First-principles data

crystal  symmetry  system  functional  remark  isotropic ¹¹B hyperfine coupling constant [MHz]  A<sub>dip</sub>(¹¹B) (A∥ = A<sub>iso</sub> + 2A_dip) [MHz]
3C-silicon carbide  F-43m  Si-site Al paired with Si-site B (Al<sub>Si</sub>–B<sub>Si</sub>), 3C polytype, charge -1, spin 1/2, about Cs symmetry, nucleus: B with 4 C at 1.69 to 1.86 Å, part of the defect, 1.69 Å from the atom with the most spin  r²SCAN on HSE06 geometries  in a test radical the isotropic part was over 25% off the all-electron value  -20.9  2.22
cubic boron nitride  -  B-site Be paired with a N vacancy (Be<sub>B</sub>–V<sub>N</sub>), charge +1, spin 1/2, about C3v symmetry, nucleus: B with 4 N at 1.55 to 1.61 Å, 2.4 Å from the atom with the most spin, mean of 3 alike  r²SCAN on HSE06 geometries  in a test radical the isotropic part was over 25% off the all-electron value  4.55  0.86